Crystal  Symmetry  Theory  Reflectivity at 450 nm [%]  Reflectivity at 550 nm [%]  Reflectivity at 633 nm [%]  Reflectivity at 650 nm [%]
Sc6Pt13In4  Im-3m  r²SCAN  55  52  52  51
NbRh5Ge  P4/mmm, tetragonal  r²SCAN  63  58  52  53
Ta5Ga3  I4/mcm, tetragonal  r²SCAN  46  47  49  49
PdCu2Au  Pmmn, orthorhombic  r²SCAN  54  61  64  65
Hf8C4ON3  R-3m, rhombohedral  r²SCAN  18  54  68  70
Rh2AuIn2  P4/mbm  r²SCAN  41  54  57  57
Am2Bi  I4/mmm, tetragonal  r2SCAN+rVV10  37  35  33  33
TaNbRhAu  P4mm, tetragonal  r²SCAN  57  57  53  54
YMg2CBi  P4/mmm  r²SCAN  48  49  47  46
Cd6RhO8  Fm-3m, cubic  r²SCAN  19  18  17  17
hexagonal Mg2Ni  -  r²SCAN  67  56  54  55
VFeB3  Cmcm  r²SCAN  49  50  54  54
CoZn7  Fm-3m  r²SCAN  62  68  66  66
RhPd3Sb2  C2/m, monoclinic  r²SCAN  59  62  62  62
SrAg4Sb2  R-3m, rhombohedral  r²SCAN  48  50  51  51
Sc4TiAu5  P4/mmm, tetragonal  r²SCAN  28  35  50  52
TiMoPt2  P4/mmm  r²SCAN  62  60  61  61
Nb4W5  I4/mmm  r²SCAN  55  56  60  60
LaYPdGa  Amm2, orthorhombic  r²SCAN  43  46  54  54
Nb12ZnAl3  Pmmm  r²SCAN  55  60  61  62
Ba2PdAu3Sb4  P-4m2, tetragonal  r2SCAN+rVV10  48  44  43  43
TiCoPdZn  P4mm, tetragonal  r²SCAN  50  51  55  54
Ir5Ga2Si  Pbam, orthorhombic  r²SCAN  58  57  57  57
Zr4IrPd  P4/mcc, tetragonal  r²SCAN  50  58  62  61